the Bethe-Salpeter equation (on r2SCAN's bands) gives Sn2(BF4)F3 [P31m] a Bethe-Salpeter binding energy Eb of the first singlet exciton of 0.909 eV, an energy of the first bright exciton relative to the lowest singlet exciton of 338 meV, a total oscillator strength of the lowest bright exciton of 2.12 per nm³ and an energy of the lowest singlet exciton relative to the lowest triplet of 826.4 meV.

the Bethe-Salpeter equation (on r2SCAN's bands) gives KNa2BP2 [I4/mmm] a Bethe-Salpeter binding energy Eb of the first singlet exciton of 0.754 eV, an energy of the first bright exciton relative to the lowest singlet exciton of 624 meV, an energy difference ΔE between the first non-dark singlet state and the lowest singlet state of 590 meV and an energy of the lowest singlet exciton relative to the lowest triplet of 296.6 meV.